DFT results

Calculations on potassium lanthanum technetium oxide (KLaTc2O6) in R32, no. 155 (transition: Néel) with PBE force theorem, Monte Carlo yield a Néel temperature T_N from force-theorem exchange parameters of 825 K.